Simulation summary

thermal atomic layer deposition of W on W(110) using WCl6, HI and H2, pulsed in that order (doses: 10 Pa for 2 s then 100 Pa for 10 s then 100 Pa for 10 s, with 5 s purges) was studied in a mean-field microkinetic model on rev-vdW-DF2 (worse than guessing on published processes) (remark: this model missed its lab check; by-products leave only because the model's crowding weakens their binding; self-limited growth), where its net growth per cycle (GPC) of W at 300 °C equals 0.48 atoms/nm² and its net growth per cycle (GPC) of W at 400 °C equals 0.82 atoms/nm².